{"compound": "gas-phase reaction HfCl3(NC4H8) → HfCl3 + NC4H8", "system": "NC4H8: pyrrolidino", "method": "CCSD(T)//PBE0-D3(BJ)", "remark": "not checked against measurements", "bond-breaking enthalpy at 298 K [kJ mol⁻¹]": 406.1}
{"compound": "freestanding rutile-type TiO₂ (P42/mnm) nanosheet with (101) faces and a thickness of 3 cation layers", "system": "bare surfaces", "method": "LDA on r2SCAN+rVV10 geometries", "remark": "not checked against measurements; these methods wrongly put other TiO2 phases below rutile", "energy difference ΔE relative to the bulk tetragonal rutile (P42/mnm) phase [meV per cation]": 777.0}
{"compound": "Sn on Ga's site with added H near the interface of amorphous Al2O3 on amorphous InGaZnO4", "system": "2.5 Å into the amorphous InGaZnO4 from interface 1", "method": "TASK", "remark": "one site in one model; the glass itself may hold the carrier; includes a wider rearrangement of the stack; the same calculation in HSE06 missed its lab check", "(+2/0) charge transition level above the a-InGaZnO₄ VBM [eV]": 2.30}
{"compound": "reaction Ru(PhEt)(chd)* + O* → Ru(PhEt)* + cyclo[CH(O)CH2CH2CHCHCH]* on Ru(10-15)", "system": "PhEt: ethylbenzene, chd: 1,3-cyclohexadiene", "method": "harmonic transition-state theory on optB88-vdW//rev-vdW-DF2", "remark": "the same calculation in rev-vdW-DF2 missed its lab check on barriers; the barrier may be far too high, as the path may not begin at the reactant's lowest pose; the path may not begin at the reactant's pose; DFT didn't follow the whole path", "log₁₀(k_−1/s⁻¹), reverse step, per site with θ = 1 for each reacting adsorbate, T = 300 °C": -10.6}
{"compound": "unsupported (010) nanosheet comprising 6 cationic layers of m-HfO₂ (P21/c)", "system": "2 O per face in a 26 Å² surface unit cell, each replaced with 2 F", "method": "HSE06 on r2SCAN+rVV10 geometries", "remark": "this method missed its lab check; the k-mesh can miss a band edge", "ionization energy from the bulk VBM averaged over both surfaces [eV]": 9.93}
{"compound": "hexagonal La2O3", "space_group": "P-3m1", "system": "interstitial H, net spin 0 μB at charge +1 and 1 μB at charge 0", "method": "r2SCAN", "remark": "one charge is never the lowest (negative U); from an extrapolated curve; such barriers missed their lab check, and real ones can be far lower", "electron capture barrier Eb (classical, CCD, initial charge state q = +1) [eV]": 0.10, "nonradiative electron capture barrier in the Marcus approximation, charge state +1 before capture [eV]": 0.11}
{"compound": "SiH3 adsorbed on bare Mo(110)", "system": "coverage 0.89 per nm², intact", "method": "r2SCAN+rVV10", "remark": "at best metastable, as a reacted form is lower in r2SCAN+rVV10", "closest bonding distance of adsorbate Si to surface Mo [Å]": 2.52, "closest bonding distance of adsorbate H to surface Mo [Å]": 1.84, "largest-magnitude change in Si-H bond length on adsorption (signed) [Å]": 0.229}
{"compound": "amorphous SiO2 with 4.1 Si-CH3 per nm²", "system": "C atom (in C5H10O2; bonded to 2 O and C, and to C of the surface) of reacted tBuCOOH (turned into C6H13O2 (with CH3 from the slab, on Si)), coverage 0.69 per nm²", "method": "PBEsol ΔSCF on r2SCAN+rVV10 geometries", "remark": "not checked against measurements; one small patch, and a learned potential made the glass; other products may be lower", "core-level C 1s binding-energy shift (relative to C bonded to 2 O and C in gaseous tBuCOOH) [eV]": -1.74}
{"compound": "BO* → B* + O* on Ir(111)", "method": "harmonic transition-state theory on RPBE//rev-vdW-DF2", "log10(k1/s⁻¹), forward step, T = 200 °C": -14.7, "log10(k1/s⁻¹), forward step, T = 300 °C": -10.2, "log10(k1/s⁻¹), forward step, T = 400 °C": -7.0, "log₁₀(k_−1/s⁻¹), reverse step, per site with θ = 1 for each reacting adsorbate, T = 300 °C": 3.4}
{"compound": "InGaZnO₄ in the amorphous phase", "system": "O atom (bonded to 1 In, 1 Ga and 2 Zn; 3.43 Å from the defect) at an O vacancy holding one H (charge +1; as H on metal; the missing O was bonded to 1 Ga and 3 Zn; nearest metals Zn at 1.8 Å, Zn at 1.9 Å, Zn at 2.6 Å, Ga at 3.0 Å and In at 3.4 Å)", "method": "r2SCAN", "remark": "such values missed their lab check; a learned potential made the glass; the sign means little, as η is near 1", "C_Q (e²qQ/h) of ¹⁷O [MHz]": 1.87, "ηQ": 0.92}
{"compound": "the reaction Al(CH3)3Br* → Al(CH3)2Br* + CH3* on Al-terminated γ-TiAl(110)", "method": "rev-vdW-DF2", "length of the breaking Al-C bond in the transition state [Å]": 3.11, "magnitude of the imaginary frequency at the transition state in the rigid-slab approximation [1/cm]": 22, "q_Bader(ads) at the TS [e]": -0.95, "ΔZPE‡ (forward) [eV]": -0.02}
{"compound": "Mo in place of one Al atom 4.7 Å below the Al(111) surface", "method": "rev-vdW-DF2", "remark": "this method missed its lab check on pure metals", "substitution energy of Mo for Al relative to bulk Mo and bulk Al [eV]": -0.86}
{"compound": "Si(110) slab with the remaining surface sites capped by H atoms", "system": "reaction SiF4(g) → SiF3* + F* (dissociative adsorption) at two bonded surface atoms (bare Si and bare Si), lateral cell size 1.25 nm²", "method": "transition-state theory on rev-vdW-DF2//r2SCAN+rVV10", "remark": "r2SCAN+rVV10 missed its lab check on barriers", "common logarithm of the reaction rate in s⁻¹ per open site under 1 Torr of reactant gas at 400 °C": -0.3, "common logarithm of the reaction rate in s⁻¹ per open site under 1 Torr of reactant gas at 600 °C": 0.3, "common logarithm of the reaction rate in s⁻¹ per open site under 1 Torr of reactant gas at 800 °C": 0.7, "common logarithm of the reaction rate in s⁻¹ per open site under 1 Torr of reactant gas at 1000 °C": 1.0, "log10 k for the surface reaction of the adsorbed reactant (k in s⁻¹, 400 °C)": 8.2}
{"compound": "Si–N bond rupture upon HF attack on the silicon nitride model compound Si(NHSiH₃)₂(NH₂)-NH₂ in aqueous media", "system": "microsolvated by 3 extra waters, 1 mol/L etchant, associative route", "method": "ωB97M-V/SMD//B3LYP-D4", "remark": "this method missed its lab check", "Eel(reactant complex) − Eel(separated reactants) [kJ mol⁻¹]": -59.8, "electronic energy of TS1 (Si–F bond formation) relative to the isolated reactants [kJ mol⁻¹]": -54.2, "first-intermediate (adduct) electronic energy relative to the free reactants [kJ mol⁻¹]": -118.1, "relative electronic energy of the second intermediate (adduct, separated reactants set to zero) [kJ mol⁻¹]": -117.7, "relative electronic energy of TS2 (Si-N scission, separated reactants as zero) [kJ mol⁻¹]": -81.7, "ΔE_elec of the product complex vs. separated reactants [kJ mol⁻¹]": -162.8}
{"compound": "AlI on Al-terminated Al₃Ti(110)", "method": "rev-vdW-DF2", "ΔE_ZPE,ads [eV]": 0.03, "total net Bader charge summed over the adsorbate atoms [e]": -0.26, "adsorption-induced work function shift Δφ for a surface area of 1.4 nm² per adsorbate [eV]": 0.18, "largest harmonic frequency of the adsorbed species [1/cm]": 409}
{"compound": "Sb_4 cluster supported on a WS₂ monolayer", "system": "without surface reaction", "method": "PBEsol", "remark": "the same calculation in r2SCAN+rVV10 missed its lab check; the flat form isn't level", "energy of the heaped or upright form less the flat-lying form [eV]": -1.93}
{"compound": "2D In₂S₃ monolayer of the α-In₂Se₃ structure type", "system": "biaxial strain: +1%, polarization reversal: uniform, lattice: fixed", "method": "RPA@PBEsol on r2SCAN+rVV10 geometries", "remark": "not checked against measurements; not at this method's own saddle", "switching barrier [meV per 5-atom cell]": 32.94}
{"compound": "TaCl₅ adsorbed on AlN(0001) with NH₂ on 3/4 of the top Al atoms and NH₃ on the remaining 1/4", "system": "not dissociated, surface concentration 1.00E14 cm-2", "method": "r2SCAN+rVV10", "remark": "not checked against measurements; the slab has an unscreened polarization field", "adsorption energy, defined as E(adsorbate/surface) − E(surface) − E(free adsorbate) [eV]": -0.67}
{"compound": "clean (0001) surface of cobalt", "system": "C atom (in CH3Al; bonded to 3 H and Al) of reacted AlMe3 (split into CH3Al (on Co) and 2 × CH3 (on Co)), θ = 1.19 nm⁻²", "method": "r2SCAN+rVV10", "remark": "other products may be lower", "bonded C–H distance [Å]": 1.09, "bonded C–Al distance [Å]": 1.95, "vertical offset Δz from the highest non-H atom of the pre-adsorption surface [Å]": 3.9}
{"compound": "gaseous S(OH)(OiPr)⁺", "system": "doublet, cation of: hydroxo(isopropoxo)sulfur", "method": "ωB97X-D3(BJ)", "ZPE correction [eV]": 3.084}
{"compound": "W (single atom) / free-standing pristine 1L 1H-WS₂", "method": "HSE06+rVV10 on r2SCAN+rVV10 geometries", "remark": "not checked against measurements; assumes that the spin changes freely; a lower state that displaces an atom of the sheet isn't counted", "through-plane migration barrier across the sheet from the deepest site [eV]": 2.52}
{"compound": "non-crystalline Al₂O₃ with 7.2 surface OH groups per square nanometer", "system": "reaction [C6H5N]H* + Mo(NMe2)4 → [C6H5N]Mo(NMe2)3* + HNMe2 (Mo(NMe2)4 = tetrakis(dimethylamido)molybdenum) at a full inhibitor layer of aniline (bound by aniline + OH* → C6H6N* + H2O; 4.5 per nm²), lateral cell area 1.11 nm², under 10 Pa of gas", "method": "transition-state theory on HSE06-D3(BJ)//r2SCAN+rVV10", "remark": "not checked against measurements; from a constrained structure, not a true saddle; one patch of a glass that a learned potential made; the final products' energy is unknown; the slab has a lower form; with estimated vibrations", "log10 of the net turnover frequency in s⁻¹ at 150 °C, neglecting competing reactions": -75.3, "log10 of the net turnover frequency in s⁻¹ at 250 °C, neglecting competing reactions": -62.0, "log10 of the net turnover frequency in s⁻¹ at 350 °C, neglecting competing reactions": -52.9}
{"compound": "pair of neutral Si and As atoms in vacuum", "system": "for the lowest-energy unrestricted determinant found", "method": "scalar-relativistic r2SCAN", "2M_S at R = 1.8 Å": 1, "2M_S at R = 2 Å": 1}
{"compound": "bare RuAl(110)", "system": "Al atom (in CH3AlCl; bonded to C and Cl, and to 2 Ru of the surface) of reacted AlMeCl2 (split into CH3AlCl (on Ru) and Cl (on Al and Ru)), coverage 1.00 per nm²", "method": "RPBE ΔSCF on r2SCAN+rVV10 geometries", "remark": "its lab check passed, but had no case like this; other products may be lower", "Al 2p3/2 relative binding energy (substrate line set to zero) [eV]": 1.18}